Relaxed structures from a DFT study of these cases:
- H2 adsorbed on amorphous Al2O3 with 7.2 OH per nm², carrying the product of O-H* + Ru(C6H6)(chd) → O-Ru(C6H6)(chd·H)*
- the reaction Ru(C6H6)(chd·H)* + H2 → RuH(C6H6)* + chd·H2 on amorphous Al2O3 with 7.2 OH per nm², carrying the product of O-H* + Ru(C6H6)(chd) → O-Ru(C6H6)(chd·H)*
- the reaction Ru(C6H6)(chd·H)* + H2 → Ru(chd·H)(H2)* + C6H6 (with the co-reactant's H-H bond parted) on amorphous Al2O3 with 7.2 OH per nm², carrying the product of O-H* + Ru(C6H6)(chd) → O-Ru(C6H6)(chd·H)*

They can include metastable forms and reference structures, such as a clean host or a free molecule. Learned potentials proposed many of the starting structures, and made any amorphous part.

A slab (Al36C12H28O61Ru), relaxed in r2SCAN+rVV10 with the first 52 atoms held:
138
Lattice="10.3634 0 0 -0.0736 10.699 0 0 0 30" pbc="T T F"
H 0.559 4.656 6
H 9.607 0.713 6.198
H 5.632 10.403 6.731
O 0.467 5.129 6.828
O 9.748 10.666 6.761
H 9.216 6.821 7.071
O 5.081 10.394 7.52
H 5.85 3.325 7.611
H 1.074 0.032 7.696
O 8.667 6.339 7.703
O 9.895 2.857 7.856
O 7.309 9.059 7.923
O 7.394 1.112 8.008
O 5.21 2.731 8.013
O 2.407 3.369 8.13
Al 9.449 4.684 8.081
Al 1.776 5.05 8.104
O 2.843 6.349 8.106
Al 8.641 10.293 8.097
O 1.708 0.529 8.281
Al 1.059 2.227 8.485
Al 5.694 1.061 8.626
O 7.882 4.029 8.639
O 9.609 8.793 8.656
Al 8.473 2.212 8.85
Al 5.698 9.097 8.78
Al 8.071 7.672 8.858
O 3.776 9.044 9.201
Al 3.864 3.176 9.336
O 0.419 4.942 9.326
O 9.387 0.712 9.424
Al 3.141 7.388 9.432
O 4.031 1.361 9.509
O 6.329 7.542 9.528
Al 2.936 10.63 9.5
O 5.972 10.427 9.972
Al 6.879 4.149 10.114
O 0.801 2.328 10.245
O 5.134 4.168 10.174
Al 10.305 8.272 10.16
O 1.593 7.613 10.329
O 9.011 7.104 10.36
O 7.605 2.534 10.503
O 2.728 4.054 10.619
Al 0.226 0.58 10.739
O 4.096 6.629 10.674
Al 0.954 4.024 10.782
O 1.936 10.629 10.955
O 7.274 5.504 11.122
Al 5.875 6.843 11.183
O 9.971 9.604 11.252
Al 4.009 4.947 11.604
Al 8.886 5.938 11.692
Al 5.957 10.148 11.664
O 10.056 4.558 11.967
Al 8.08 1.783 12.056
Al 1.949 7.257 12.065
O 9.826 1.387 12.214
O 6.331 8.409 12.177
O 7.267 0.325 12.445
O 4.459 10.598 12.521
O 2.442 5.637 12.553
O 5.229 5.941 12.616
O 0.228 7.45 12.695
O 4.485 3.55 12.788
Al 2.583 10.37 12.762
Al 10.042 9.168 12.9
O 2.717 8.494 13.013
O 7.586 3.029 13.193
O 2.288 1.445 13.34
O 8.61 5.946 13.507
O 0.864 10.216 13.551
Al 0.427 1.212 13.717
Al 5.98 3.294 13.776
Al 9.692 4.385 13.812
Al 7.003 8.533 13.831
Al 3.462 2.597 13.861
O 8.765 8.687 14.009
Al 5.017 0.116 14.246
Al 2.267 5.362 14.287
Al 5.108 6.142 14.31
O 0.291 2.929 14.38
Al 9.944 7.07 14.455
O 5.026 1.881 14.556
O 0.547 5.54 14.556
H 1.214 3.26 14.715
O 6.46 9.994 14.747
O 2.628 3.768 14.848
O 6.474 7.147 14.786
O 3.534 10.008 14.845
O 9.415 0.915 14.939
O 6.024 4.704 14.91
O 3.471 6.581 14.862
Al 2.807 8.375 14.895
Al 7.616 5.64 15.054
O 0.971 8.057 15.232
O 8.63 4.155 15.313
Al 7.974 10.643 15.502
Al 9.076 2.504 15.819
O 8.832 6.754 15.946
H 0.764 8.385 16.118
O 7.508 1.538 16.269
H 6.605 1.865 16.304
H 8.514 7.617 16.289
H 1.728 10.397 16.508
H 1.096 5.726 16.693
O 8.402 9.445 16.717
O 3.121 8.423 16.756
H 3.538 9.287 16.824
H 3.443 1.344 17.111
O 9.946 2.57 17.316
H 3.497 5.379 17.303
H 0.93 0.885 17.438
C 1.706 0.116 17.512
H 0.03 3.39 17.524
H 8.215 9.686 17.626
C 1.439 5.93 17.701
H 4.629 10.079 17.826
C 3.01 0.794 17.95
C 2.804 5.711 18.067
H 9.852 6.57 18.342
C 1.16 9.806 18.533
C 0.519 6.418 18.64
Ru 2.246 7.874 18.559
H 0.082 9.684 18.611
C 3.98 10.553 18.574
H 2.746 1.532 18.715
H 4.75 0.452 19.175
C 3.263 6.006 19.351
C 3.334 9.543 19.502
H 4.3 5.851 19.618
C 1.927 9.608 19.714
C 0.979 6.774 19.931
C 2.354 6.61 20.272
H 3.945 9.222 20.342
H 0.298 7.218 20.646
H 1.478 9.368 20.672
H 2.703 6.931 21.247

A slab (Al36C12H30O61Ru), relaxed in r2SCAN+rVV10 with the first 52 atoms held:
140
Lattice="10.3634 0 0 -0.0736 10.699 0 0 0 30" pbc="T T F"
H 0.559 4.656 6
H 9.607 0.713 6.198
H 5.632 10.403 6.731
O 0.467 5.129 6.828
O 9.748 10.666 6.761
H 9.216 6.821 7.071
O 5.081 10.394 7.52
H 5.85 3.325 7.611
H 1.074 0.032 7.696
O 8.667 6.339 7.703
O 9.895 2.857 7.856
O 7.309 9.059 7.923
O 7.394 1.112 8.008
O 5.21 2.731 8.013
O 2.407 3.369 8.13
Al 9.449 4.684 8.081
Al 1.776 5.05 8.104
O 2.843 6.349 8.106
Al 8.641 10.293 8.097
O 1.708 0.529 8.281
Al 1.059 2.227 8.485
Al 5.694 1.061 8.626
O 7.882 4.029 8.639
O 9.609 8.793 8.656
Al 8.473 2.212 8.85
Al 5.698 9.097 8.78
Al 8.071 7.672 8.858
O 3.776 9.044 9.201
Al 3.864 3.176 9.336
O 0.419 4.942 9.326
O 9.387 0.712 9.424
Al 3.141 7.388 9.432
O 4.031 1.361 9.509
O 6.329 7.542 9.528
Al 2.936 10.63 9.5
O 5.972 10.427 9.972
Al 6.879 4.149 10.114
O 0.801 2.328 10.245
O 5.134 4.168 10.174
Al 10.305 8.272 10.16
O 1.593 7.613 10.329
O 9.011 7.104 10.36
O 7.605 2.534 10.503
O 2.728 4.054 10.619
Al 0.226 0.58 10.739
O 4.096 6.629 10.674
Al 0.954 4.024 10.782
O 1.936 10.629 10.955
O 7.274 5.504 11.122
Al 5.875 6.843 11.183
O 9.971 9.604 11.252
Al 4.009 4.947 11.604
Al 8.885 5.938 11.691
Al 5.957 10.148 11.664
O 10.059 4.56 11.968
Al 8.079 1.782 12.056
Al 1.951 7.259 12.066
O 9.827 1.387 12.214
O 6.33 8.41 12.175
O 7.271 0.319 12.443
O 4.459 10.598 12.524
O 2.445 5.638 12.555
O 5.229 5.94 12.615
O 0.232 7.453 12.695
O 4.484 3.55 12.788
Al 2.583 10.371 12.757
Al 10.045 9.169 12.9
O 2.72 8.497 13.015
O 7.58 3.023 13.192
O 2.29 1.444 13.341
O 8.615 5.949 13.506
O 0.866 10.218 13.55
Al 0.429 1.214 13.717
Al 5.978 3.295 13.777
Al 9.701 4.39 13.814
Al 7.006 8.537 13.828
Al 3.463 2.597 13.863
O 8.768 8.691 14.01
Al 5.018 0.116 14.25
Al 2.272 5.364 14.29
Al 5.11 6.144 14.309
O 0.295 2.932 14.377
Al 9.946 7.074 14.456
O 5.026 1.881 14.558
O 0.552 5.545 14.559
H 1.217 3.261 14.716
O 6.463 9.996 14.746
O 2.63 3.769 14.849
O 6.479 7.149 14.776
O 9.419 0.916 14.942
O 6.025 4.705 14.909
O 3.474 6.584 14.866
Al 2.809 8.376 14.899
O 3.541 10.005 14.856
Al 7.617 5.642 15.051
O 0.971 8.063 15.234
O 8.633 4.158 15.309
Al 7.978 10.643 15.502
Al 9.074 2.506 15.818
O 8.831 6.757 15.945
H 0.754 8.415 16.108
O 7.506 1.538 16.266
H 6.603 1.864 16.29
H 8.512 7.623 16.283
H 1.744 10.413 16.503
H 1.082 5.748 16.7
O 8.408 9.445 16.718
O 3.123 8.423 16.764
H 3.522 9.296 16.824
H 3.468 1.349 17.112
O 9.947 2.576 17.313
H 3.475 5.387 17.34
H 0.949 0.909 17.427
C 1.719 0.135 17.506
H 0.008 3.407 17.529
H 8.128 9.642 17.613
C 1.415 5.951 17.71
H 5.424 7.516 17.689
H 4.631 10.072 17.834
C 3.026 0.803 17.949
H 6.121 7.337 17.887
C 2.774 5.724 18.094
H 9.826 6.612 18.326
C 1.159 9.831 18.528
C 0.488 6.452 18.636
Ru 2.229 7.89 18.569
H 0.08 9.719 18.597
C 3.986 10.556 18.58
H 2.764 1.545 18.712
H 4.76 0.449 19.18
C 3.219 6.018 19.383
C 3.327 9.555 19.509
H 4.252 5.859 19.662
C 1.919 9.632 19.713
C 0.936 6.81 19.932
C 2.304 6.633 20.29
H 3.93 9.232 20.354
H 0.251 7.267 20.636
H 1.462 9.402 20.669
H 2.644 6.952 21.269

A slab (Al36C12H30O61Ru), relaxed in r2SCAN+rVV10 with the first 52 atoms held:
140
Lattice="10.3634 0 0 -0.0736 10.699 0 0 0 30" pbc="T T F"
H 0.559 4.656 6
H 9.607 0.713 6.198
H 5.632 10.403 6.731
O 0.467 5.129 6.828
O 9.748 10.666 6.761
H 9.216 6.821 7.071
O 5.081 10.394 7.52
H 5.85 3.325 7.611
H 1.074 0.032 7.696
O 8.667 6.339 7.703
O 9.895 2.857 7.856
O 7.309 9.059 7.923
O 7.394 1.112 8.008
O 5.21 2.731 8.013
O 2.407 3.369 8.13
Al 9.449 4.684 8.081
Al 1.776 5.05 8.104
O 2.843 6.349 8.106
Al 8.641 10.293 8.097
O 1.708 0.529 8.281
Al 1.059 2.227 8.485
Al 5.694 1.061 8.626
O 7.882 4.029 8.639
O 9.609 8.793 8.656
Al 8.473 2.212 8.85
Al 5.698 9.097 8.78
Al 8.071 7.672 8.858
O 3.776 9.044 9.201
Al 3.864 3.176 9.336
O 0.419 4.942 9.326
O 9.387 0.712 9.424
Al 3.141 7.388 9.432
O 4.031 1.361 9.509
O 6.329 7.542 9.528
Al 2.936 10.63 9.5
O 5.972 10.427 9.972
Al 6.879 4.149 10.114
O 0.801 2.328 10.245
O 5.134 4.168 10.174
Al 10.305 8.272 10.16
O 1.593 7.613 10.329
O 9.011 7.104 10.36
O 7.605 2.534 10.503
O 2.728 4.054 10.619
Al 0.226 0.58 10.739
O 4.096 6.629 10.674
Al 0.954 4.024 10.782
O 1.936 10.629 10.955
O 7.274 5.504 11.122
Al 5.875 6.843 11.183
O 9.971 9.604 11.252
Al 4.009 4.947 11.604
Al 8.886 5.936 11.69
Al 5.947 10.15 11.666
O 10.057 4.554 11.965
Al 8.076 1.783 12.059
Al 1.959 7.258 12.063
O 9.822 1.381 12.219
O 6.321 8.414 12.177
O 7.253 0.33 12.45
O 4.451 10.596 12.535
O 2.448 5.637 12.553
O 5.23 5.94 12.614
O 0.242 7.443 12.685
O 4.486 3.548 12.791
Al 2.575 10.373 12.751
Al 10.047 9.158 12.894
O 2.719 8.501 13.014
O 7.588 3.03 13.198
O 2.283 1.438 13.348
O 8.611 5.937 13.503
O 0.861 10.211 13.554
Al 0.417 1.203 13.727
Al 5.98 3.289 13.784
Al 9.689 4.383 13.809
Al 7.011 8.539 13.827
Al 3.46 2.593 13.861
O 8.77 8.644 13.973
Al 5.016 0.11 14.263
Al 2.266 5.362 14.286
Al 5.112 6.142 14.308
O 0.283 2.924 14.385
Al 9.938 7.067 14.438
O 5.019 1.877 14.559
O 0.545 5.536 14.551
H 1.211 3.258 14.714
O 2.618 3.764 14.843
O 6.479 7.149 14.777
O 6.47 9.993 14.763
O 6.026 4.704 14.913
O 3.474 6.578 14.862
Al 2.806 8.371 14.896
O 3.555 9.987 14.886
O 9.409 0.912 14.967
Al 7.617 5.645 15.055
O 0.972 8.045 15.223
O 8.637 4.168 15.321
Al 7.937 10.687 15.544
Al 9.094 2.523 15.821
O 8.835 6.763 15.945
H 0.821 8.245 16.156
O 7.5 1.601 16.251
H 8.509 7.628 16.274
H 6.613 1.94 16.386
H 1.684 10.368 16.638
H 1.025 5.728 16.702
O 3.064 8.399 16.772
O 8.327 9.478 16.752
H 3.514 9.245 16.85
H 3.444 1.292 17.177
O 9.973 2.563 17.315
H 3.434 5.325 17.253
H 9.034 9.727 17.352
C 1.713 0.083 17.648
H 0.949 0.867 17.612
H 0.032 3.388 17.555
C 1.393 5.905 17.707
H 6.214 7.754 17.702
H 4.652 10.011 17.79
H 5.516 7.562 17.884
C 3.05 0.734 18.03
C 2.762 5.654 18.037
H 9.83 6.561 18.407
Ru 2.252 7.815 18.59
C 4.039 10.468 18.578
C 0.502 6.387 18.677
C 1.212 9.762 18.681
H 2.838 1.461 18.82
H 0.141 9.671 18.859
H 4.843 0.343 19.16
C 3.251 5.907 19.319
C 3.435 9.44 19.513
H 4.29 5.727 19.56
C 2.046 9.519 19.809
C 0.997 6.71 19.965
C 2.375 6.507 20.272
H 4.089 9.08 20.302
H 0.341 7.153 20.704
H 1.646 9.265 20.784
H 2.751 6.796 21.247

A slab (Al36C12H28O61Ru), relaxed in r2SCAN+rVV10 with the first 52 atoms held:
138
Lattice="10.3634 0 0 -0.0736 10.699 0 0 0 30" pbc="T T F"
H 0.559 4.656 6
H 9.607 0.713 6.198
H 5.632 10.403 6.731
O 0.467 5.129 6.828
O 9.748 10.666 6.761
H 9.216 6.821 7.071
O 5.081 10.394 7.52
H 5.85 3.325 7.611
H 1.074 0.032 7.696
O 8.667 6.339 7.703
O 9.895 2.857 7.856
O 7.309 9.059 7.923
O 7.394 1.112 8.008
O 5.21 2.731 8.013
O 2.407 3.369 8.13
Al 9.449 4.684 8.081
Al 1.776 5.05 8.104
O 2.843 6.349 8.106
Al 8.641 10.293 8.097
O 1.708 0.529 8.281
Al 1.059 2.227 8.485
Al 5.694 1.061 8.626
O 7.882 4.029 8.639
O 9.609 8.793 8.656
Al 8.473 2.212 8.85
Al 5.698 9.097 8.78
Al 8.071 7.672 8.858
O 3.776 9.044 9.201
Al 3.864 3.176 9.336
O 0.419 4.942 9.326
O 9.387 0.712 9.424
Al 3.141 7.388 9.432
O 4.031 1.361 9.509
O 6.329 7.542 9.528
Al 2.936 10.63 9.5
O 5.972 10.427 9.972
Al 6.879 4.149 10.114
O 0.801 2.328 10.245
O 5.134 4.168 10.174
Al 10.305 8.272 10.16
O 1.593 7.613 10.329
O 9.011 7.104 10.36
O 7.605 2.534 10.503
O 2.728 4.054 10.619
Al 0.226 0.58 10.739
O 4.096 6.629 10.674
Al 0.954 4.024 10.782
O 1.936 10.629 10.955
O 7.274 5.504 11.122
Al 5.875 6.843 11.183
O 9.971 9.604 11.252
Al 4.009 4.947 11.604
Al 8.886 5.932 11.691
Al 5.947 10.148 11.669
O 10.063 4.556 11.969
Al 8.08 1.78 12.055
Al 1.967 7.262 12.071
O 9.825 1.382 12.217
O 6.322 8.411 12.178
O 7.258 0.327 12.446
O 4.448 10.586 12.545
O 2.452 5.639 12.563
O 5.236 5.933 12.61
O 0.254 7.455 12.697
Al 2.567 10.377 12.739
O 4.49 3.542 12.773
Al 10.042 9.163 12.895
O 2.737 8.511 13.018
O 7.594 3.026 13.193
O 2.285 1.439 13.335
O 8.62 5.939 13.502
O 0.863 10.212 13.548
Al 0.419 1.205 13.725
Al 3.463 2.593 13.843
Al 5.985 3.294 13.758
Al 9.708 4.392 13.82
Al 7.012 8.532 13.829
O 8.771 8.652 13.98
Al 5.003 0.101 14.271
Al 2.268 5.363 14.305
Al 5.121 6.129 14.305
O 0.289 2.921 14.393
Al 9.959 7.075 14.45
O 5.029 1.877 14.54
O 0.551 5.54 14.567
H 1.219 3.254 14.724
O 2.627 3.755 14.834
O 6.48 7.143 14.779
O 6.46 9.987 14.756
O 6.038 4.693 14.899
O 3.49 6.572 14.85
Al 2.839 8.392 14.893
O 3.537 10.014 14.935
O 9.41 0.91 14.959
Al 7.626 5.644 15.05
O 1.007 8.056 15.235
O 8.643 4.169 15.325
Al 7.927 10.695 15.528
Al 9.077 2.513 15.806
O 8.836 6.771 15.936
H 6.553 1.959 16.127
O 7.449 1.616 16.204
H 0.893 8.064 16.195
H 8.497 7.624 16.274
H 2.367 1.073 16.629
H 4.429 2.258 16.835
O 3.164 8.19 16.755
O 8.318 9.534 16.777
H 3.073 7.264 17.014
O 9.943 2.484 17.309
H 9.054 9.813 17.328
H 4.371 10.488 17.252
H 0.425 5.713 17.411
C 2.548 1.544 17.609
H 1.929 2.446 17.6
C 4.036 1.83 17.757
H 9.83 3.237 17.888
C 4.724 0.509 18.104
H 5.815 0.51 18.052
C 1.021 6.339 18.067
H 2.658 4.919 18.201
H 9.9 7.853 18.188
Ru 2.916 9.482 18.265
C 2.298 5.893 18.516
C 0.542 7.556 18.47
H 4.216 2.543 18.567
C 2.05 0.631 18.709
H 0.974 0.641 18.866
C 1.322 8.428 19.301
C 3.048 6.666 19.363
C 4.154 10.658 19.407
H 3.99 6.29 19.748
C 2.896 0.275 19.79
C 2.606 7.967 19.771
H 0.781 9.181 19.865
H 4.851 10.237 20.125
H 3.03 8.37 20.686
H 2.444 10.694 20.767

A slab (Al36C6H20O61Ru), relaxed in r2SCAN+rVV10 with the first 52 atoms held:
124
Lattice="10.3634 0 0 -0.0736 10.699 0 0 0 30" pbc="T T F"
H 0.559 4.656 6
H 9.607 0.713 6.198
H 5.632 10.403 6.731
O 0.467 5.129 6.828
O 9.748 10.666 6.761
H 9.216 6.821 7.071
O 5.081 10.394 7.52
H 5.85 3.325 7.611
H 1.074 0.032 7.696
O 8.667 6.339 7.703
O 9.895 2.857 7.856
O 7.309 9.059 7.923
O 7.394 1.112 8.008
O 5.21 2.731 8.013
O 2.407 3.369 8.13
Al 9.449 4.684 8.081
Al 1.776 5.05 8.104
O 2.843 6.349 8.106
Al 8.641 10.293 8.097
O 1.708 0.529 8.281
Al 1.059 2.227 8.485
Al 5.694 1.061 8.626
O 7.882 4.029 8.639
O 9.609 8.793 8.656
Al 8.473 2.212 8.85
Al 5.698 9.097 8.78
Al 8.071 7.672 8.858
O 3.776 9.044 9.201
Al 3.864 3.176 9.336
O 0.419 4.942 9.326
O 9.387 0.712 9.424
Al 3.141 7.388 9.432
O 4.031 1.361 9.509
O 6.329 7.542 9.528
Al 2.936 10.63 9.5
O 5.972 10.427 9.972
Al 6.879 4.149 10.114
O 0.801 2.328 10.245
O 5.134 4.168 10.174
Al 10.305 8.272 10.16
O 1.593 7.613 10.329
O 9.011 7.104 10.36
O 7.605 2.534 10.503
O 2.728 4.054 10.619
Al 0.226 0.58 10.739
O 4.096 6.629 10.674
Al 0.954 4.024 10.782
O 1.936 10.629 10.955
O 7.274 5.504 11.122
Al 5.875 6.843 11.183
O 9.971 9.604 11.252
Al 4.009 4.947 11.604
Al 8.889 5.94 11.7
Al 5.952 10.139 11.662
O 10.065 4.561 11.969
Al 8.071 1.794 12.064
Al 1.955 7.251 12.071
O 9.816 1.376 12.209
O 6.345 8.413 12.179
O 7.201 0.37 12.471
O 4.445 10.558 12.535
O 2.461 5.641 12.577
O 5.223 5.953 12.622
O 0.233 7.433 12.678
Al 2.567 10.381 12.712
O 4.5 3.55 12.775
Al 10.053 9.144 12.893
O 2.727 8.508 13.018
O 7.59 3.05 13.186
O 2.297 1.433 13.315
O 8.614 5.938 13.515
O 0.869 10.209 13.537
Al 0.425 1.207 13.713
Al 3.467 2.594 13.833
Al 5.989 3.295 13.784
Al 9.708 4.394 13.822
Al 7.019 8.519 13.841
O 8.778 8.666 13.997
Al 5.082 0.135 14.224
Al 2.27 5.359 14.32
Al 5.11 6.139 14.321
O 0.304 2.926 14.364
O 5.02 1.879 14.535
Al 9.938 7.065 14.483
O 0.558 5.554 14.569
H 1.232 3.251 14.706
O 2.633 3.75 14.827
O 6.473 7.144 14.789
O 6.489 9.983 14.764
O 9.407 0.914 14.915
O 6.027 4.701 14.912
O 3.468 6.601 14.886
Al 2.797 8.354 14.879
O 3.583 10.014 14.889
Al 7.621 5.627 15.07
O 0.95 8.086 15.23
O 8.648 4.144 15.322
Al 7.984 10.653 15.536
Al 9.134 2.502 15.818
H 0.646 8.835 15.764
O 8.82 6.739 15.947
H 1.619 0.203 16.122
O 7.555 1.557 16.27
H 8.526 7.585 16.341
H 6.726 1.858 16.643
O 3.064 8.582 16.736
O 8.463 9.449 16.711
Ru 2.904 10.557 16.792
O 10.081 2.484 17.264
H 2.532 8.13 17.4
H 0.049 3.321 17.587
H 8.671 9.752 17.596
H 0.845 0.679 18.289
C 1.691 0.059 18.567
H 3.089 1.737 18.56
C 2.983 0.663 18.736
H 0.403 9.04 19.106
C 1.394 9.482 19.164
C 3.909 10.679 19.499
H 4.931 0.469 19.692
C 2.397 8.813 19.819
C 3.667 9.423 19.989
H 2.208 7.841 20.259
H 4.44 8.901 20.54

A slab (Al36C12H30O61Ru), relaxed in r2SCAN+rVV10 with the first 52 atoms held:
140
Lattice="10.3634 0 0 -0.0736 10.699 0 0 0 30" pbc="T T F"
H 0.559 4.656 6
H 9.607 0.713 6.198
H 5.632 10.403 6.731
O 0.467 5.129 6.828
O 9.748 10.666 6.761
H 9.216 6.821 7.071
O 5.081 10.394 7.52
H 5.85 3.325 7.611
H 1.074 0.032 7.696
O 8.667 6.339 7.703
O 9.895 2.857 7.856
O 7.309 9.059 7.923
O 7.394 1.112 8.008
O 5.21 2.731 8.013
O 2.407 3.369 8.13
Al 9.449 4.684 8.081
Al 1.776 5.05 8.104
O 2.843 6.349 8.106
Al 8.641 10.293 8.097
O 1.708 0.529 8.281
Al 1.059 2.227 8.485
Al 5.694 1.061 8.626
O 7.882 4.029 8.639
O 9.609 8.793 8.656
Al 8.473 2.212 8.85
Al 5.698 9.097 8.78
Al 8.071 7.672 8.858
O 3.776 9.044 9.201
Al 3.864 3.176 9.336
O 0.419 4.942 9.326
O 9.387 0.712 9.424
Al 3.141 7.388 9.432
O 4.031 1.361 9.509
O 6.329 7.542 9.528
Al 2.936 10.63 9.5
O 5.972 10.427 9.972
Al 6.879 4.149 10.114
O 0.801 2.328 10.245
O 5.134 4.168 10.174
Al 10.305 8.272 10.16
O 1.593 7.613 10.329
O 9.011 7.104 10.36
O 7.605 2.534 10.503
O 2.728 4.054 10.619
Al 0.226 0.58 10.739
O 4.096 6.629 10.674
Al 0.954 4.024 10.782
O 1.936 10.629 10.955
O 7.274 5.504 11.122
Al 5.875 6.843 11.183
O 9.971 9.604 11.252
Al 4.009 4.947 11.604
Al 8.885 5.938 11.691
Al 5.957 10.148 11.664
O 10.059 4.56 11.968
Al 8.079 1.782 12.056
Al 1.951 7.259 12.066
O 9.827 1.387 12.214
O 6.33 8.41 12.175
O 7.271 0.32 12.443
O 4.459 10.598 12.524
O 2.445 5.638 12.555
O 5.229 5.94 12.615
O 0.232 7.452 12.695
O 4.484 3.549 12.788
Al 2.583 10.371 12.757
Al 10.045 9.169 12.9
O 2.719 8.497 13.015
O 7.58 3.023 13.193
O 2.291 1.444 13.342
O 8.615 5.948 13.506
O 0.866 10.218 13.55
Al 0.429 1.214 13.716
Al 5.978 3.295 13.776
Al 9.701 4.39 13.814
Al 7.006 8.537 13.828
Al 3.463 2.597 13.864
O 8.768 8.69 14.009
Al 5.018 0.115 14.25
Al 2.272 5.364 14.29
Al 5.11 6.144 14.309
O 0.295 2.932 14.376
Al 9.946 7.074 14.455
O 5.026 1.881 14.559
O 0.552 5.546 14.559
H 1.217 3.261 14.716
O 6.464 9.996 14.747
O 2.63 3.769 14.849
O 6.479 7.149 14.776
O 9.419 0.916 14.942
O 6.026 4.705 14.909
O 3.474 6.584 14.866
Al 2.809 8.376 14.899
O 3.541 10.004 14.857
Al 7.617 5.642 15.051
O 0.97 8.064 15.234
O 8.632 4.157 15.309
Al 7.978 10.643 15.502
Al 9.074 2.506 15.819
O 8.831 6.757 15.945
H 0.751 8.421 16.105
O 7.506 1.538 16.267
H 6.603 1.864 16.286
H 8.512 7.623 16.283
H 1.753 10.418 16.51
H 1.067 5.755 16.699
O 8.41 9.445 16.718
O 3.121 8.422 16.765
H 3.523 9.294 16.826
H 3.484 1.346 17.121
O 9.948 2.575 17.313
H 3.459 5.378 17.335
H 0.964 0.915 17.437
C 1.731 0.138 17.514
H 0.009 3.405 17.529
H 8.13 9.641 17.613
C 1.403 5.955 17.71
H 5.418 7.505 17.689
H 4.639 10.061 17.837
H 6.117 7.323 17.88
C 3.041 0.799 17.958
C 2.761 5.719 18.09
H 9.819 6.625 18.33
C 1.167 9.834 18.534
C 0.481 6.459 18.638
Ru 2.229 7.889 18.57
H 0.088 9.727 18.605
C 3.997 10.545 18.585
H 2.783 1.539 18.723
H 4.775 0.435 19.185
C 3.21 6.009 19.379
C 3.335 9.546 19.513
H 4.243 5.844 19.656
C 1.928 9.629 19.718
C 0.933 6.812 19.933
C 2.3 6.627 20.289
H 3.938 9.219 20.357
H 0.252 7.271 20.639
H 1.471 9.398 20.675
H 2.644 6.942 21.268

A slab (Al36C12H30O61Ru), relaxed in r2SCAN+rVV10 with the first 52 atoms held:
140
Lattice="10.3634 0 0 -0.0736 10.699 0 0 0 30" pbc="T T F"
H 0.559 4.656 6
H 9.607 0.713 6.198
H 5.632 10.403 6.731
O 0.467 5.129 6.828
O 9.748 10.666 6.761
H 9.216 6.821 7.071
O 5.081 10.394 7.52
H 5.85 3.325 7.611
H 1.074 0.032 7.696
O 8.667 6.339 7.703
O 9.895 2.857 7.856
O 7.309 9.059 7.923
O 7.394 1.112 8.008
O 5.21 2.731 8.013
O 2.407 3.369 8.13
Al 9.449 4.684 8.081
Al 1.776 5.05 8.104
O 2.843 6.349 8.106
Al 8.641 10.293 8.097
O 1.708 0.529 8.281
Al 1.059 2.227 8.485
Al 5.694 1.061 8.626
O 7.882 4.029 8.639
O 9.609 8.793 8.656
Al 8.473 2.212 8.85
Al 5.698 9.097 8.78
Al 8.071 7.672 8.858
O 3.776 9.044 9.201
Al 3.864 3.176 9.336
O 0.419 4.942 9.326
O 9.387 0.712 9.424
Al 3.141 7.388 9.432
O 4.031 1.361 9.509
O 6.329 7.542 9.528
Al 2.936 10.63 9.5
O 5.972 10.427 9.972
Al 6.879 4.149 10.114
O 0.801 2.328 10.245
O 5.134 4.168 10.174
Al 10.305 8.272 10.16
O 1.593 7.613 10.329
O 9.011 7.104 10.36
O 7.605 2.534 10.503
O 2.728 4.054 10.619
Al 0.226 0.58 10.739
O 4.096 6.629 10.674
Al 0.954 4.024 10.782
O 1.936 10.629 10.955
O 7.274 5.504 11.122
Al 5.875 6.843 11.183
O 9.971 9.604 11.252
Al 4.009 4.947 11.604
Al 8.886 5.936 11.69
Al 5.947 10.15 11.667
O 10.056 4.554 11.964
Al 8.075 1.783 12.059
Al 1.959 7.259 12.064
O 9.822 1.381 12.219
O 6.321 8.414 12.178
O 7.254 0.328 12.45
O 4.451 10.595 12.536
O 2.447 5.637 12.551
O 5.23 5.94 12.614
O 0.243 7.445 12.687
O 4.485 3.55 12.792
Al 2.575 10.373 12.751
Al 10.046 9.159 12.894
O 2.72 8.501 13.015
O 7.586 3.029 13.197
O 2.282 1.438 13.346
O 8.612 5.938 13.502
O 0.86 10.21 13.555
Al 0.416 1.203 13.727
Al 5.979 3.287 13.787
Al 9.69 4.383 13.809
Al 7.01 8.539 13.828
Al 3.459 2.592 13.859
O 8.77 8.644 13.973
Al 5.014 0.11 14.264
Al 2.266 5.363 14.284
Al 5.113 6.142 14.307
O 0.283 2.924 14.386
Al 9.939 7.068 14.439
O 5.016 1.878 14.558
O 0.546 5.535 14.551
H 1.214 3.258 14.713
O 2.616 3.763 14.842
O 6.48 7.149 14.777
O 6.469 9.994 14.764
O 6.026 4.704 14.914
O 3.476 6.577 14.861
Al 2.808 8.371 14.897
O 3.553 9.989 14.888
O 9.407 0.913 14.965
Al 7.618 5.645 15.054
O 0.976 8.042 15.226
O 8.638 4.169 15.319
Al 7.935 10.689 15.543
Al 9.097 2.525 15.821
O 8.837 6.762 15.945
H 0.838 8.201 16.17
O 7.505 1.605 16.251
H 8.509 7.626 16.275
H 6.627 1.943 16.434
H 1.634 10.323 16.625
H 1.073 5.685 16.698
O 3.071 8.395 16.772
O 8.327 9.483 16.753
H 3.51 9.247 16.854
H 3.338 1.3 17.174
H 3.494 5.336 17.236
O 9.973 2.568 17.315
H 9.06 9.723 17.324
H 0.075 3.376 17.531
C 1.642 0.038 17.634
H 0.858 0.801 17.591
C 1.442 5.867 17.701
H 6.287 7.935 17.73
H 4.601 10.061 17.8
H 5.6 7.673 17.86
C 2.954 0.731 18.024
C 2.819 5.646 18.025
H 9.868 6.475 18.414
Ru 2.259 7.793 18.584
C 3.968 10.499 18.583
C 0.544 6.324 18.678
C 1.163 9.707 18.665
H 2.712 1.453 18.812
H 0.094 9.583 18.838
H 4.749 0.397 19.17
C 3.309 5.909 19.304
H 4.354 5.755 19.539
C 3.388 9.454 19.514
C 1.996 9.492 19.8
C 1.039 6.652 19.964
C 2.423 6.487 20.262
H 4.048 9.114 20.308
H 0.375 7.075 20.709
H 1.597 9.228 20.774
H 2.796 6.783 21.235
